| formula | space group | case | measured | functional | theoretical bandgap energy [eV] |
|---|---|---|---|---|---|
| CdCl2-type nickel chloride | - | - | band gap 4.7 eV | LDA (VWN) | 0.57 |
| paraelectric LiNbO3 | R-3c | -1.5% biaxial strain in the (11-20) plane | unstrained LiNbO3 (R3c): band gap 4.0 eV (approximate value) | PBE0@PBE | 5.21 |
| Sn5MgO6 (tin magnesium oxide) | P4mm, #99 | ε_biax = +0.8% in the (001) plane | - | PBE0@PBE | 1.67 |
| Pb2HfNbO6 (lead hafnium niobium oxide) | P4/mmm, #123 | ε_biax = -0.75% in the (001) plane | - | optB88-vdW | 0.00 |